1. TiRh₄Al₃ (space group P4/mmm): DFT-HSE06 (remark: without LO-TO splitting) highest Γ-point phonon frequency 385 cm^-1